Computed values

compound & symmetry & method & real dielectric function ε$_1$(633 nm) & imaginary permittivity ε″ at 633 nm \\
\hline
CuAg$_2$In$_4$ & C2/m, #12 & DFT (r2SCAN) & -26 & 20 \\
CuRuO$_3$ & Im$\bar{3}$, #204 & r2SCAN+U & 5.4 & 5.8 \\
Nb$_3$AuZn & P2$_1$3, #198 & DFT (r2SCAN) & -5.0 & 29 \\
MgNi$_5$Ga$_2$ & I4/mmm, #139 & DFT (r2SCAN) & -5.3 & 15 \\
BaCa$_2$Ag$_2$Sn$_2$ & R$\bar{3}$m, #166 & DFT (r2SCAN) & 10 & 20 \\
TiPtAuZn & F$\bar{4}$3m, #216 & DFT (r2SCAN) & 0.19 & 14 \\
ScRh$_2$Sb & P4/mmm, #123 & DFT (r2SCAN) & 9.8 & 19 \\
Mg$_4$NiAg$_3$ & P4/mmm, #123 & DFT (r2SCAN) & -9.9 & 16 \\
CaCu$_4$Zn & F$\bar{4}$3m, #216 & DFT (r2SCAN) & -7.3 & 20 \\
Sr6Zn5Ga & Cmmm & DFT (r2SCAN) & -8.2 & 12 \\
Sc3AuSi3 & C2/m & DFT (r2SCAN) & 7.2 & 17 \\
La$_3$NiAl$_2$O$_9$ & P$\bar{3}$m1, #164 & r2SCAN+U & 3.3 & 1.1 \\
ScZrCu & Fmmm, #69 & DFT (r2SCAN) & -14 & 22 \\
Pd$_4$Cu$_3$In & I4/mmm, #139 & DFT (r2SCAN) & -8.4 & 18 \\
CaScSn & P4/nmm, #129 & DFT (r2SCAN) & 5.7 & 17 \\
Ni7Ge8 & P2/m & DFT (r2SCAN) & -2.2 & 23 \\
full-Heusler Mn$_2$VSi & - & DFT (r2SCAN) & 27 & 35 \\
Ca2Cu3Al2 & C2/m & DFT (r2SCAN) & -7.1 & 11 \\
Hf$_5$S$_8$ & C2/m, #12 & DFT (r2SCAN) & 0.62 & 4.2 \\
SrMnSbO$_6$ & P312, #149 & r2SCAN+U & 3.7 & 0.87 \\
RhPt$_2$Ga$_8$ & C2/m, #12 & DFT (r2SCAN) & -1.8 & 22 \\
CaLaIr$_2$Ga & Imm2, #44 & DFT (r2SCAN) & 0.35 & 15 \\
Ba2AuIn7 & P-4m2 & DFT (r2SCAN) & -4.4 & 22 \\
YCo$_2$Ga$_2$ & P4/nmm, #129 & DFT (r2SCAN) & -6.6 & 16 \\